First-principles data

BaNi2P3 (space group Cmcm)
functional: linear response in r2SCAN
electron-phonon coupling λ in r2SCAN, with any correction for spin-orbit coupling: 0.35

ordered ScSe0.8S0.2 (space group R-3m), spin-orbit: if heavy
functional: linear response in r2SCAN
electron-phonon coupling λ in r2SCAN, with any correction for spin-orbit coupling: 0.50

4H hexagonal metallic silver
functional: linear response in r2SCAN
electron-phonon coupling λ in r2SCAN, with any correction for spin-orbit coupling: 0.15

ScPd (space group Pm-3m)
functional: linear response in r2SCAN
electron-phonon coupling λ in r2SCAN, with any correction for spin-orbit coupling: 0.35

face-centered tetragonal indium metal
functional: linear response in r2SCAN
electron-phonon coupling λ in r2SCAN, with any correction for spin-orbit coupling: 1.13

NaBa2O (space group Cmme)
functional: linear response in r2SCAN
electron-phonon coupling λ in r2SCAN, with any correction for spin-orbit coupling: 0.14

dinickel silicide (Ni2Si) (space group I4/mmm)
functional: linear response in r2SCAN
electron-phonon coupling λ in r2SCAN, with any correction for spin-orbit coupling: 0.20

Nd5AsS5 (space group C2/m)
functional: linear response in r2SCAN
electron-phonon coupling λ in r2SCAN, with any correction for spin-orbit coupling: 0.30

body-centered cubic molybdenum
functional: linear response in r2SCAN
electron-phonon coupling λ in r2SCAN, with any correction for spin-orbit coupling: 0.43

La2Ga2Se (space group R-3m)
functional: linear response in r2SCAN
electron-phonon coupling λ in r2SCAN, with any correction for spin-orbit coupling: 0.31

L12 YIn3
functional: linear response in r2SCAN
electron-phonon coupling λ in r2SCAN, with any correction for spin-orbit coupling: 0.51

TiV2Mo3B4 (space group Amm2)
functional: linear response in r2SCAN
electron-phonon coupling λ in r2SCAN, with any correction for spin-orbit coupling: 0.23

Y4N3 (space group R-3m)
functional: linear response in r2SCAN
electron-phonon coupling λ in r2SCAN, with any correction for spin-orbit coupling: 0.21

Sc2RhIn (space group Fm-3m), spin-orbit: if heavy
functional: linear response in r2SCAN
electron-phonon coupling λ in r2SCAN, with any correction for spin-orbit coupling: 0.84

Cu7Ag (space group P4/mmm), spin-orbit: if heavy
functional: linear response in r2SCAN
electron-phonon coupling λ in r2SCAN, with any correction for spin-orbit coupling: 0.15

Y2Rh3In5 (space group Cmc21)
functional: linear response in r2SCAN
electron-phonon coupling λ in r2SCAN, with any correction for spin-orbit coupling: 0.52

Ba4O3 (space group R-3m)
functional: linear response in r2SCAN
electron-phonon coupling λ in r2SCAN, with any correction for spin-orbit coupling: 0.38

Sc3SeS2 (space group P63/mmc), spin-orbit: if heavy
functional: linear response in r2SCAN
electron-phonon coupling λ in r2SCAN, with any correction for spin-orbit coupling: 0.62

NiRu3Al4 (space group Pmmm)
functional: linear response in r2SCAN
electron-phonon coupling λ in r2SCAN, with any correction for spin-orbit coupling: 0.24

Sc4Ni2InSi4 (space group C2/m)
functional: linear response in r2SCAN
electron-phonon coupling λ in r2SCAN, with any correction for spin-orbit coupling: 0.23

Ca5Rh2 (space group C2/c)
functional: linear response in r2SCAN
electron-phonon coupling λ in r2SCAN, with any correction for spin-orbit coupling: 0.16

Ru5CuAl6 (space group P-3m1), spin-orbit: if heavy
functional: linear response in r2SCAN
electron-phonon coupling λ in r2SCAN, with any correction for spin-orbit coupling: 0.20

Pd4Se (space group P-421c)
functional: linear response in r2SCAN
electron-phonon coupling λ in r2SCAN, with any correction for spin-orbit coupling: 0.30

ordered Rb0.25Na0.75Ag2 (space group P3m1), spin-orbit: if heavy
functional: linear response in r2SCAN
electron-phonon coupling λ in r2SCAN, with any correction for spin-orbit coupling: 0.22